Computed values

formula  space group  case  theory  remark  result
OH-terminated α-cristobalite SiO₂(101) (4.9 single silanols/nm²)  -  etch step (*O)2SiF2 + HCl(g) → (*O)SiClF2 + *OH (HCl breaking the Si-O back bond; once the site has reacted with 1 HF), cell area 1.63 nm²  r²SCAN+rVV10  -  q_TS(Si) of the reacting atom (Bader) 3.33 e; q_TS(O) of the reacting atom (Bader) -1.57 e; q_TS(Cl) of the reacting atom (Bader) -0.64 e; q_TS(H) of the reacting atom (Bader) 0.58 e
single palladium atom substituted into the molybdenum lattice 4.4 Å beneath the (110) face  -  -  RPBE on rescaled rev-vdW-DF2 geometries  the same calculation in rev-vdW-DF2 missed its lab check on pure metals  substitution energy E_sub (Pd on the Mo site, elemental solid reference states) 0.88 eV
C2H4 adsorbed on hydroxylated hexagonal La2O3(0001), with 10.0 OH per nm²  -  coverage 0.83 per nm², intact  r²SCAN+rVV10  one of several forms of this termination; the surface is metastable, as it has a lower form  shortest nonbonded C···La distance between adsorbate C and surface La 3.61 Å; maximum change in C–H bond length upon adsorption 0.004 Å; largest C-C bond length change, adsorbed minus free molecule 0.003 Å
melt-quenched amorphous InGaZnO₄ (quench rate 3 K/ps)  -  Zn atom (bonded to 4 O; 3.40 Å from the defect) at interstitial H (charge -1; as H on metal; nearest metals Zn at 1.6 Å, Zn at 1.9 Å, In at 2.5 Å, Zn at 2.7 Å and In at 2.8 Å)  LAK on r²SCAN geometries  such values missed their lab check; a learned potential made the glass; usually not the lowest form at this charge; includes a lasting rearrangement of the glass  electric quadrupole interaction constant C_Q(⁶⁷Zn) -23.3 MHz
polar orthorhombic ZrO₂ (space group Pca2₁)  -  (101) thin film under +2% epitaxial strain, equal biaxial, single-domain, Cartesian 1 along the longest lattice vector, 3 along +P with fluorite as the zero of polarization  DFT (r2SCAN)  not checked against measurements  second-order elastic constant C44 77 GPa; second-order elastic constant C55 59 GPa; second-order elastic constant C66 100 GPa
W(110) (clean surface)  -  O atom (in CO; bonded to C) of reacted CoCp(CO)2 (split into C6H5CoO (on W) and CO (on W)), at a coverage of 0.88/nm²  PBEsol ΔSCF on r²SCAN+rVV10 geometries  its lab check passed, but had no case like this; other products may be lower  O 1s binding energy (referenced to the Fermi level, calibrated to one measured line) 531.20 eV
reaction AsCl₂(SH)(g) + e⁻ → AsCl(SH)⁺(g) + Cl(g) + 2e⁻  -  -  r²SCAN-D4//ωB97X-D3(BJ)  not checked against measurements  thermochemical threshold E_th(0 K) 11.12 eV
the reaction SiBrI2* → SiI2* + Br* on Si-terminated C49-TiSi2(021) (axes a < c < b)  -  -  harmonic transition-state theory on RPBE//rev-vdW-DF2  the surface itself rearranges; an adsorbate has partly split; the barrier may be far too high, as the path may not begin at the reactant's lowest pose; an earlier saddle may be higher  log10 of the forward rate constant in s⁻¹ at 200 °C 10.4; log10 of the forward rate constant in s⁻¹ at 300 °C 10.8; log10 of the forward rate constant in s⁻¹ at 400 °C 11.1
ZrAl3  I4/mmm  (112) surface, outer planes as cut: Al2/Zr/Al/Al2 at depths of 0.0/0.6/0.7/1.3 Å, axes: 4.0 × 4.0 × 17.3 Å  r²SCAN+rVV10//rev-vdW-DF2  not checked against measurements  E_surf (at mid-range chemical potentials) 1.61 J m-2
polar orthorhombic (Pca21) HfO2 with Al on 3.12% of the cation sites and V on 3.12% of the cation sites  -  stress-free, one quasi-random Hf30AlVO64 cell, single domain, axis 1 the long one and 3 along the polarization as counted from fluorite  r²SCAN+rVV10  -  clamped-ion e33 0.60 C/m2; e33, ionic part -2.20 C/m2; clamped-ion component C33 of the elastic tensor 459 GPa
atomic phosphorus adsorbed as a layer on Al-terminated θ-CuAl₂(001)  -  A = 1.46 nm²  rev-vdW-DF2  the surface itself rearranges; may be far too high, as forms that rebuild the surface were set aside  eΦ at an adsorbate coverage of 10.9 per nm² 5.18 eV; average QTAIM (Bader) charge per adsorbate at 10.9 nm⁻² -1.08 e; eΦ at an adsorbate coverage of 13.7 per nm² 5.17 eV; average QTAIM (Bader) charge per adsorbate at 13.7 nm⁻² -0.71 e
N1 Zr1  Fm-3m  vacancy-mediated migration of titanium, at a Zr lattice site with a paired Zr vacancy, rich limits bounded by the pure elements or by spontaneously forming vacancies, no competing compounds included  optB86b-vdW on r²SCAN geometries  the same calculation in r2SCAN missed its lab check; diffusion in real samples may be far faster  Q with thermal equilibrium vacancies (Zr-rich limit) 6.76 eV; Q with thermal equilibrium vacancies (N-rich limit) 3.94 eV
Si(100)-(2×1), with one H on each dimer atom  -  etch step (*Si)2(*SiH)SiH + HCl(g) → (*Si)2SiHCl + *SiH2 (HCl breaking the Si-Si dimer bond; biaxially strained by -2%), 1.14 nm² cell  r²SCAN+rVV10  -  μ_⊥(TS) − μ_⊥(initial surface) per cell, positive toward the vacuum -0.49 e Å; Hirshfeld partial charge on the reacting chlorine in the transition state -0.26 e; Hirshfeld partial charge on the reacting hydrogen in the transition state -0.04 e; change Δp in the outward component of the cell's electric dipole moment from the starting surface to the final state with products adsorbed -0.12 e Å
amorphous HfO2 with 6.7 OH per nm²  -  reaction O-H* + Hf(NMe2)4 → O-Hf(NMe2)3* + HNMe2 (Hf(NMe2)4 = tetrakis(dimethylamido)hafnium) at a full inhibitor layer of ethanethiol (bound by EtSH + OH* → C2H5S* + H2O; 3.3 per nm²), less one molecule per cell,, 1.19 nm² cell  ωB97M-V//r²SCAN+rVV10  not checked against measurements; an unconfirmed saddle; one patch of a glass that a learned potential made  E_TS − E(separated reactants) -1.46 eV; shift of the transition-state energy by the inhibitor, inhibited less uninhibited surface, each at its best site 0.67 eV
an isolated pair of neutral Na and Ni atoms  -  lowest electronic state found, relative to the separate atoms  scalar-relativistic CCSD(T)  not checked against measurements; less sure, as one determinant describes the pair poorly  pair potential V(r) at r = 1 Å 47.41 eV
clean TiN (100) facet  -  MoF6 adsorbed on a full inhibitor layer of 3-hexyne (bound by hexyne → C6H9* + ½ H2; 2.8 per nm²), less one molecule per cell,, supercell area of 1.78 nm²  r²SCAN+rVV10  its electronic state is in doubt  shortest F–Ti distance between the molecule and the surface (F in the molecule, Ti in the surface) 1.99 Å; vertical distance of the precursor's Mo above the undisturbed layer's highest heavy atom -2.6 Å; adsorbate net charge from Bader analysis -1.85 e
otherwise Cl-saturated Ge(001)(2×1)  -  reaction SiH4(g) → SiH3* + H* (dissociative adsorption) at the two atoms of one dimer (bare Ge and bare Ge), surface supercell of 2.56 nm²  transition-state theory on r²SCAN+rVV10  this method missed its lab check on barriers; the adsorbed state is at another site  base-10 logarithm of the rate constant (s⁻¹) at 300 °C, with the adsorbed state as the initial state 7.6; base-10 logarithm of the rate constant (s⁻¹) at 400 °C, with the adsorbed state as the initial state 8.5; base-10 logarithm of the rate constant (s⁻¹) at 500 °C, with the adsorbed state as the initial state 9.2
isolated Bi⁰–Bi⁰ atom pair  -  state: lowest found, energy reference: free atoms  scalar-relativistic CCSD(T)  not checked against measurements  pair potential V(r) at r = 0.9 Å 742.7 eV; pair potential V(r) at r = 1 Å 470.8 eV; pair potential V(r) at r = 1.1 Å 301.6 eV
fluorinated α-Al2O3(0001), with 15.3 bridging F per nm²  -  etch step *AlF3 + *O + HF(g) + H2O(g) → *AlF3-F + *O-H + H2O(g) (HF splitting its H-F bond over AlF3 and O, with H2O as the proton's relay), in-plane cell area of 1.37 nm²  HSE06-D3(BJ)//r²SCAN+rVV10  not checked against measurements; a lower path may exist; a surface atom is also pulled from its site  activation barrier relative to the adsorbed reactants 3.26 eV; relative TS energy (separated reactants = 0) 2.59 eV; backward barrier from the surface-bound products 3.00 eV
amorphous In-Zn oxide (In:Zn = 1:2)  -  Zn atom (bonded to 4 O; 3.58 Å from the defect) at interstitial H (charge +1; as a hydroxyl; nearest metals Zn at 2.5 Å, Zn at 2.6 Å, In at 2.6 Å, In at 2.6 Å and Zn at 2.8 Å)  DFT (r2SCAN)  not checked against measurements; a learned potential made the glass; without the cell's charged background, about 0.2 eV higher per unit of positive charge; with the core hole its sign may differ  initial-state zinc 1s core-electron binding energy minus its mean value in the film without defects 0.10 eV; initial-state zinc 1s core-electron binding energy minus that of the same atom without the defect 0.07 eV
an isolated pair of neutral Ne and Ta atoms  -  lowest electronic state found, head-on collision, by centre-of-mass energy  scalar-relativistic CCSD(T)  not checked against measurements  internuclear separation at closest approach for E = 1000 eV 0.509 Å; internuclear separation at closest approach for E = 3000 eV 0.3488 Å
gas-phase dissociative ionization e⁻ + La(tBu)Cl2 → La(tBu)Cl + Cl⁺ + 2 e⁻  -  -  ωB97M-V//ωB97X-D3(BJ)  not checked against measurements  thermochemical threshold E_th(0 K) 18.45 eV
the reaction cyclo[C(C(CH3)2)CHCHC(CH3)(O)CHCH]* + O* → cyclo[C(C(CH2)(CH3))CHCHC(CH3)(O)CHCH]* + OH* on Ru(10-11)  -  -  RPBE//rev-vdW-DF2  -  ΔE‡ from the separately adsorbed reactants 1.29 eV
gaseous Sn(SMe)4  -  name: tetrakis(methanethiolato)tin  binary-encounter-Bethe (BEB) theory on Hartree-Fock orbitals with an ωB97M-V threshold  not checked against measurements  total cross section for ionization by electron impact at 70 eV 30.5 Å²; total cross section for ionization by electron impact at 100 eV 28.7 Å²; total cross section for ionization by electron impact at 200 eV 21.7 Å²; total cross section for ionization by electron impact at 500 eV 12.2 Å²; total cross section for ionization by electron impact at 1000 eV 7.29 Å²